Relaxed structures from a DFT study of these cases:
- gaseous AlF2(CH3)
- the reaction Al* + F* + CH4(g) → Al(CH3)* + HF(g) at a top Al atom (originally bonded to 3 F and 3 O) on fluorinated α-Al2O3(0001), with 10.2 F per nm²
- the reaction Al(CH3)* + 2 F* → Al vacancy + AlF2(CH3)(g) at a top Al atom (originally bonded to 3 F and 3 O) on fluorinated α-Al2O3(0001), with 10.2 F per nm²
- the reaction Al* + 3 F* → Al vacancy + AlF3(g) at a top Al atom (originally bonded to 3 F and 3 O) on fluorinated α-Al2O3(0001), with 10.2 F per nm²
- the reaction Al* + 3 F* + CH4(g) → Al vacancy + AlF2(CH3)(g) + HF(g) at a top Al atom (originally bonded to 3 F and 3 O) on fluorinated α-Al2O3(0001), with 10.2 F per nm²
- the reaction Al* + F* + Al(CH3)3(g) → Al(CH3)* + AlF(CH3)2(g) at a top Al atom (originally bonded to 3 F and 3 O) on fluorinated α-Al2O3(0001), with 10.2 F per nm²
- the reaction Al* + 3 F* + Al(CH3)3(g) → Al vacancy + AlF2(CH3)(g) + AlF(CH3)2(g) at a top Al atom (originally bonded to 3 F and 3 O) on fluorinated α-Al2O3(0001), with 10.2 F per nm²
- a top Al atom (originally bonded to 3 F and 3 O) carrying 1 CH3 (the surface has 1 F fewer) on fluorinated α-Al2O3(0001), with 10.2 F per nm²

They can include metastable forms and reference structures, such as a clean host or a free molecule. Learned potentials proposed many of the starting structures, and made any amorphous part.

A slab (Al56CF27H3O70), relaxed in r2SCAN+rVV10 with the first 42 atoms held:
157
Lattice="12.5758 0 0 -6.2879 10.891 0 0 0 30" pbc="T T F"
F 8.126 1.446 6.001
F 3.639 3.002 6.001
F -0.848 4.56 6
F 7.23 6.113 6.001
F 2.74 7.672 6
F -1.755 9.225 6
F 6.331 10.783 6
Al 0.031 0.167 7.603
Al 8.114 1.724 7.604
Al 3.624 3.28 7.603
Al -0.867 4.836 7.604
Al 7.217 6.391 7.604
Al 2.726 7.947 7.604
Al -1.766 9.503 7.603
F 8.436 0.029 8.319
F 3.944 1.584 8.319
F -0.547 3.14 8.318
F 7.538 4.697 8.318
F 3.046 6.253 8.318
F -1.445 7.808 8.318
F 6.639 9.364 8.318
O 11.106 0.622 8.385
O 1.325 1.072 8.357
O 6.614 2.178 8.385
O 9.409 2.628 8.357
O 2.123 3.734 8.385
O 4.918 4.184 8.357
O -2.368 5.29 8.385
O 0.427 5.74 8.357
O 5.716 6.846 8.385
O -4.065 7.295 8.357
O 1.225 8.402 8.385
O 4.02 8.852 8.357
O -3.267 9.957 8.384
O -0.472 10.407 8.357
Al 5.508 1.033 9.221
Al 1.017 2.589 9.221
Al 9.102 4.145 9.221
Al 4.61 5.701 9.221
Al 0.118 7.257 9.221
Al -4.372 8.813 9.221
Al 3.712 10.369 9.221
Al 2.671 0.477 9.54
Al 10.75 2.031 9.539
Al 6.248 3.582 9.545
Al -2.726 6.693 9.537
Al 5.357 8.247 9.538
Al 0.869 9.806 9.538
Al 1.765 5.132 9.551
O 4.301 0.105 10.468
O 6.819 0.518 10.49
O 9.614 0.904 10.473
O -0.206 1.671 10.467
O 2.323 2.082 10.49
O 5.125 2.451 10.475
O 7.877 3.229 10.458
O 10.41 3.645 10.49
O 0.623 4.009 10.484
O 3.384 4.777 10.465
O 5.917 5.196 10.473
O 8.714 5.572 10.471
O -1.109 6.334 10.47
O 1.419 6.75 10.486
O 4.218 7.125 10.464
O 6.988 7.892 10.459
O -3.062 8.304 10.482
O -0.265 8.682 10.471
O 2.497 9.443 10.465
O 5.019 9.867 10.488
O -4.751 10.241 10.464
Al 0.031 0.018 11.28
Al 8.084 1.575 11.289
Al 3.608 3.121 11.331
Al -0.89 4.685 11.315
Al 7.186 6.232 11.289
Al 2.711 7.777 11.297
Al -1.777 9.346 11.281
Al 5.386 1.044 11.846
Al 0.897 2.606 11.841
Al 8.942 4.177 11.809
Al 4.459 5.687 11.826
Al -0.002 7.237 11.816
Al -4.487 8.802 11.808
Al 3.593 10.355 11.798
O 11.183 0.513 12.634
O 3.872 1.67 12.647
O 9.175 2.524 12.601
O 4.7 4.055 12.621
O 0.192 5.594 12.634
O 5.763 6.742 12.604
O 8.305 7.151 12.63
O -1.505 7.914 12.648
O 1.283 8.293 12.622
O 3.798 8.707 12.641
O 6.577 9.475 12.617
O -3.187 9.847 12.606
O 8.392 0.138 12.654
O 1.078 0.956 12.657
O 6.698 2.04 12.652
O -0.639 3.214 12.698
O 2.189 3.602 12.659
O 7.442 4.808 12.658
O -2.324 5.139 12.686
O 2.952 6.354 12.662
O -0.67 10.278 12.696
Al 10.718 2.097 13.441
Al 2.705 0.547 13.534
Al 5.44 8.333 13.542
Al 0.962 9.883 13.527
Al 6.272 3.661 13.644
Al -2.651 6.795 13.587
Al 1.808 5.188 13.665
Al 8.047 1.6 13.904
Al -0.947 4.652 13.943
Al 7.073 6.252 13.867
Al 2.595 7.761 13.89
Al -1.871 9.32 13.872
Al 6.224 10.847 13.882
Al 3.532 3.101 13.956
F 7.005 0.388 14.706
F 5.102 2.731 14.717
O 1.471 6.681 14.747
O 6.792 7.783 14.711
O -3.006 8.231 14.717
O 5.072 9.718 14.677
F -2.232 10.801 14.713
O 9.647 1.141 14.791
O 2.496 1.916 14.764
O 7.693 3.106 14.756
F 0.579 4.265 14.759
O 3.199 4.652 14.776
O 6 5.144 14.754
F 8.664 5.729 14.774
O -1.331 6.188 14.778
F 4.156 7.243 14.802
F -0.329 8.825 14.812
O 2.272 9.302 14.772
O 10.496 3.459 14.874
O -4.813 10.507 14.868
O -0.365 1.408 15.05
Al 3.577 10.296 15.309
Al 8.905 4.091 15.487
Al 4.488 5.544 15.526
Al -0.033 7.102 15.518
Al -4.527 8.777 15.452
Al 1.308 1.231 15.782
Al 10.835 1.857 16.153
F 10.338 0.07 16.834
F 8.813 4.41 17.084
F 4.457 5.838 17.133
F -0.051 7.36 17.129
F -4.532 8.88 17.089
F 1.249 1.345 17.407
H -1.208 3.694 17.848
C 10.989 2.671 17.879
H 10.038 2.699 18.411
H -0.893 2.062 18.463

A slab (Al56CF27H3O70), relaxed in r2SCAN+rVV10 with the first 42 atoms held:
157
Lattice="12.5758 0 0 -6.2879 10.891 0 0 0 30" pbc="T T F"
F 8.126 1.446 6.001
F 3.639 3.002 6.001
F -0.848 4.56 6
F 7.23 6.113 6.001
F 2.74 7.672 6
F -1.755 9.225 6
F 6.331 10.783 6
Al 0.031 0.167 7.603
Al 8.114 1.724 7.604
Al 3.624 3.28 7.603
Al -0.867 4.836 7.604
Al 7.217 6.391 7.604
Al 2.726 7.947 7.604
Al -1.766 9.503 7.603
F 8.436 0.029 8.319
F 3.944 1.584 8.319
F -0.547 3.14 8.318
F 7.538 4.697 8.318
F 3.046 6.253 8.318
F -1.445 7.808 8.318
F 6.639 9.364 8.318
O 11.106 0.622 8.385
O 1.325 1.072 8.357
O 6.614 2.178 8.385
O 9.409 2.628 8.357
O 2.123 3.734 8.385
O 4.918 4.184 8.357
O -2.368 5.29 8.385
O 0.427 5.74 8.357
O 5.716 6.846 8.385
O -4.065 7.295 8.357
O 1.225 8.402 8.385
O 4.02 8.852 8.357
O -3.267 9.957 8.384
O -0.472 10.407 8.357
Al 5.508 1.033 9.221
Al 1.017 2.589 9.221
Al 9.102 4.145 9.221
Al 4.61 5.701 9.221
Al 0.118 7.257 9.221
Al -4.372 8.813 9.221
Al 3.712 10.369 9.221
Al 2.668 0.476 9.542
Al 10.751 2.03 9.537
Al 6.246 3.581 9.545
Al 1.768 5.134 9.548
Al -2.727 6.693 9.539
Al 5.358 8.247 9.542
Al 0.87 9.807 9.537
O 4.298 0.103 10.469
O 6.817 0.516 10.481
O 9.614 0.904 10.468
O -0.206 1.671 10.462
O 2.322 2.082 10.489
O 5.118 2.451 10.472
O 7.875 3.234 10.455
O 10.41 3.65 10.486
O 0.627 4.012 10.476
O 3.384 4.782 10.464
O 5.917 5.195 10.478
O 8.713 5.573 10.478
O -1.108 6.335 10.468
O 1.422 6.755 10.488
O 4.222 7.125 10.469
O 6.991 7.886 10.471
O -3.065 8.3 10.488
O -0.264 8.684 10.471
O 2.499 9.44 10.466
O 5.02 9.863 10.486
O -4.753 10.236 10.466
Al 0.028 0.017 11.283
Al 8.081 1.576 11.276
Al 3.603 3.124 11.332
Al -0.882 4.682 11.301
Al 7.183 6.226 11.305
Al 2.716 7.779 11.304
Al -1.779 9.346 11.282
Al 5.372 1.041 11.843
Al 0.898 2.602 11.838
Al 8.947 4.177 11.809
Al 4.46 5.693 11.827
Al 0.008 7.247 11.811
Al -4.491 8.796 11.819
Al 3.592 10.356 11.798
O 8.381 0.138 12.636
O 11.185 0.503 12.623
O 1.074 0.951 12.649
O 6.688 2.037 12.627
O 9.18 2.53 12.592
O 4.692 4.057 12.615
O 0.196 5.606 12.626
O 5.769 6.735 12.618
O -1.495 7.922 12.644
O 1.288 8.302 12.633
O 3.804 8.711 12.649
O 6.572 9.465 12.628
O -3.19 9.841 12.61
O 3.858 1.667 12.651
O -0.635 3.221 12.674
O 2.186 3.608 12.653
O 7.452 4.807 12.68
O -2.33 5.152 12.692
O 2.956 6.364 12.668
O 8.314 7.134 12.666
O -0.675 10.28 12.697
Al 2.686 0.543 13.545
Al 10.738 2.085 13.451
Al 0.964 9.89 13.532
Al 6.241 3.651 13.624
Al -2.623 6.808 13.57
Al 5.441 8.33 13.565
Al 1.815 5.206 13.658
Al 8.04 1.584 13.869
Al -0.927 4.668 13.913
Al 7.074 6.23 13.898
Al 2.607 7.793 13.907
Al -1.872 9.328 13.874
Al 6.212 10.845 13.888
Al 3.502 3.092 13.962
F 6.989 0.392 14.693
O 9.633 1.185 14.744
F 5.074 2.722 14.709
O 7.626 3.08 14.718
F 0.59 4.286 14.741
O 6.793 7.767 14.729
O -2.999 8.22 14.716
O 5.064 9.723 14.71
F -2.243 10.802 14.72
O 2.457 1.917 14.768
O 10.547 3.483 14.819
O 3.187 4.651 14.777
O 5.979 5.128 14.758
O -1.325 6.195 14.769
O 1.48 6.702 14.752
F 4.158 7.244 14.814
F -0.326 8.832 14.818
O 2.299 9.346 14.786
O -4.822 10.491 14.856
O -0.393 1.404 15.027
F 8.627 5.605 15.009
Al 3.593 10.391 15.331
Al 8.924 3.911 15.421
Al 4.472 5.542 15.525
Al -0.029 7.109 15.515
Al -4.523 8.774 15.453
Al 1.269 1.217 15.793
Al 10.862 2.052 16.234
F 10.327 0.29 16.849
F 9.217 3.03 16.861
F 4.468 5.819 17.136
F -0.067 7.339 17.132
F -4.508 8.763 17.093
H 0.314 3.279 17.311
F 1.455 1.003 17.399
C -0.67 2.916 17.626
H -1.204 3.8 17.987
H -0.487 2.278 18.492
